DFT results

| formula | symmetry | method | hyperbolic spectral bandwidth Δ(ħω) [eV] | mean interband ε″ (800–2500 nm) |
|---|---|---|---|---|
| Sr2Ag2In3 | C2/m, #12 | DFT (r2SCAN) | 0.00 | 41 |
| LaScPd2Zn2 | P-3m1, #164 | DFT (r2SCAN) | 0.00 | 42 |
| AlZr6N4 | Cmcm, #63 | DFT (r2SCAN) | 0.00 | 38 |
| Mg2In2Bi | P4/mbm, #127 | r2SCAN+rVV10 | 0.00 | 83 |
| LaPt2GeSi | P4/nmm, #129 | DFT (r2SCAN) | 0.00 | 34 |
| palladium diselenide | C2/m, #12 | DFT (r2SCAN) | 0.00 | 38 |
| Y2PdCu3 | Pmm2, #25 | DFT (r2SCAN) | 0.00 | 40 |
| Sr2Pd3PtSb4 | P-4m2, #115 | DFT (r2SCAN) | 0.00 | 37 |